Computed values

r²SCAN run on amorphous indium gallium zinc oxide with an atomic ratio of In:Ga:Zn = 2:3:1, Ga atom (neighbours O at 1.81, 1.81 and 1.83 Å; nearest metal Ga at 3.12 Å; 1.88 Å from the defect) at an O vacancy holding one H (charge 0; as H on metal; the missing O was bonded to 1 In and 2 Ga; nearest metals Ga at 1.8 Å, Ga at 1.9 Å, In at 2.2 Å, Ga at 3.5 Å and Ga at 3.8 Å) (remark: not checked against measurements; a learned potential made the glass; this method's Ga and In couplings were 30 to 70% too small in two measured radicals; the isotropic part lacks core polarization; this form is never the stable one in HSE06) finished: a_iso for ⁶⁹Ga = 366 MHz, ⁶⁹Ga principal hyperfine coupling (smallest in magnitude) = 332 MHz, gallium-69 principal hyperfine parameter A of intermediate magnitude = 333 MHz, largest-magnitude ⁶⁹Ga A-tensor principal component = 434 MHz
r²SCAN run on Pr-substituted m-phase ZrO2 (P21/c) with a Pr cation fraction of 6.25% and a compensating O-vacancy fraction of 1.56%, zero pressure, one Zr30Pr2O63 SQS (remark: not checked against measurements) finished: ε∞ (mean) = 4.81
PBEsol on r2SCAN+rVV10 geometries run on free-standing (010) slab of monoclinic (P21/c) ZrO2 with 8 cation layers, uncovered surfaces (remark: not checked against measurements) finished: surface energy γ (mean of both faces) = 1.35 J/m2, energy with respect to the bulk monoclinic (P21/c) phase = 282.2 meV per cation, abs. face-to-face vacuum-level offset = 0.00 eV
r2SCAN+rVV10 run on Al2O3 glass, reaction Al-O + HBr → Al-Br + H-O of one molecule with one Al-O bond, product side, one reacting bond of 1.77 Å picked for a low-energy TS, attacked Al centre bearing 4 O, departing O bearing 3 Al at 91° and 138° to the reacting bond (remark: a learned potential made the glass; other bonds change too; the molecule falls apart with no barrier; the attacked bond doesn't fully break) finished: Al–O distance (attacked atom to leaving atom) = 1.85 Å, Al–Br distance (attacked atom to the molecule's Br) = 2.62 Å, distance d(Br–H) between the molecule's Br and the H being transferred = 2.39 Å, r(leaving O···transferred H) = 0.98 Å
GGA-PBEsol run on NbBe3 (R-3m, #166), structure optimized with r2SCAN finished: ρ₀λ product along a (constant mean free path approximation) = 17.2 ×10⁻¹⁶ Ω m², ρ₀λ product along c (constant mean free path approximation) = 24.6 ×10⁻¹⁶ Ω m², resistivity times electron mean free path (same λ for all states, from the directional mean of the conductivity) = 19.1 ×10⁻¹⁶ Ω m²
HSE run on N_O in amorphous In-Ga-Zn-O (In:Ga:Zn = 5:1:6), O site, defect-free cell: d(O–Zn) = 1.99, 2.12 Å, d(O–In) = 2.05, 2.31 Å (remark: a learned potential made the glass; not checked against measurements, and a related check on crystals missed; the RPA puts such levels lower in energy; one site in one model) finished: transition level ε(+/−) measured down from the CBM = 0.58 eV
HSE run on O vacancy in the near-interface region of SiO2 on strained Si0.75Ge0.25(110) (matched to Si), 2-coordinated site (all Si) in amorphous SiO2, 0.9 Å away from interface 2 (remark: one site in one model; shallow levels aren't counted) finished: stable charge from the valence band maximum to the conduction band minimum of Si0.75Ge0.25 = 0.00 e
harmonic transition-state theory on r2SCAN+rVV10//rev-vdW-DF2 run on the reaction Ir(MeCp)(chd)* → Ir(cyclo[CH2CHCHCHCHCH])(MeCp)* + H* on Ir(211), chd: 1,3-cyclohexadiene (remark: the same calculation in rev-vdW-DF2 missed its lab check on barriers; DFT didn't follow the whole path) finished: log10 of the forward rate constant in s⁻¹ at 200 °C = 2.1, log10 of the forward rate constant in s⁻¹ at 300 °C = 3.9, log10 of the forward rate constant in s⁻¹ at 400 °C = 5.2, log₁₀ of the surface reaction probability per collision from the gas phase at 300 °C = 0.0
HSE06 on r2SCAN geometries run on amorphous indium gallium zinc oxide with an atomic ratio of In:Ga:Zn = 2:1:3, In atom (bonded to 6 O; 2.73 Å from the defect) at interstitial H (charge -1; as a hydroxyl; nearest metals Zn at 2.3 Å, Zn at 2.4 Å, Zn at 2.5 Å, In at 2.5 Å and Zn at 2.7 Å) (remark: such values missed their lab check, which had only other elements; a learned potential made the glass; it may ionize in a larger cell; metals trap two of the electrons, and in HSE06 such forms are almost never as stable as charge +1; includes a lasting rearrangement of the glass) finished: ¹¹⁵In nuclear quadrupole coupling constant (C_Q) = -130 MHz
RPBE run on CrB-type HfAl (Cmcm) (remark: not checked against measurements) finished: electron-phonon mass enhancement parameter λ = 0.455, transport electron-phonon coupling constant λtr along a = 0.591, electron–phonon transport coupling parameter λtr for current along b = 0.484, λtr along the c axis = 0.477, ω_log = 12.4 meV
ωB97M-V//ωB97X-D3(BJ) run on gas-phase ion-pair formation e⁻ + Al(CH2tBu)Cl2 → Al(CH2tBu)Cl⁺ + Cl⁻ + e⁻ (remark: not checked against measurements) finished: thermodynamic energy threshold E_thr at 0 K = 7.85 eV
transition-state theory on r2SCAN+rVV10 run on amorphous HfO2 with 6.7 OH per nm², reaction C2H5S* → C2H4 + S* + H* at a full inhibitor layer of ethanethiol (bound by EtSH + OH* → C2H5S* + H2O; 3.3 per nm²), 1.19 nm² cell (remark: this method missed its lab check on layers' densities and losses; one patch of a glass that a learned potential made; the reference surface relaxed to a lower form; with estimated vibrations) finished: log10 of the forward pre-exponential factor (in s⁻¹) at 250 °C = 12.6, log10 of the forward reaction rate constant in s⁻¹, T = 250 °C = -6.0
GGA-PBEsol run on polar orthorhombic (Pca21) Hf0.5Zr0.5O2 with Gd on 6.25% of the cation sites and compensating vacancies on 1.56% of the O sites, stress-free, one quasi-random Hf15Zr15Gd2O63 cell, uniform polarization reversal through the tetragonal structure (remark: not checked against measurements; the tetragonal structure is distorted) finished: switching barrier Eb = 47.1 meV per formula unit, relative energy of the reversed state (initial state = 0, dopants not redistributed) = 19.6 meV per formula unit, spontaneous polarization Ps (half the switched charge along c) = 49.2 μC/cm2
PBE0-D3(BJ) run on gaseous cyclo[CH(CH2CH3)CH2CH2CH2CH2] finished: μ = 0.07 D, HOMO energy = -8.59 eV, calculated HOMO-LUMO gap (E_LUMO − E_HOMO) = 8.46 eV, zero-point correction = 518.2 kJ mol⁻¹, S⦵ at 298 K = 367 J/(mol K)
r2SCAN with HSE06 band edges run on MgO, Ti interstitial (remark: a lower state may be missing; the guest may have taken a host atom's site; less sure for a partly filled d or f shell; an unsure finite-size correction; the host's gap may be too narrow) finished: transition level ε(4+/3+) measured from the VBM = 2.07 eV, transition level ε(4+/3+) measured down from the CBM = 4.47 eV
ωB97M-V//ωB97X-D3(BJ) run on gaseous Mo(NtBu)Br, name: bromo(tert-butylimido)molybdenum (remark: not checked against measurements) finished: ionisation energy (vertical) = 7.74 eV, adiabatic IP = 7.26 eV, vertical electron affinity (VEA) = 1.31 eV, EA_ad = 1.42 eV, first VDE of the corresponding monoanion = 1.45 eV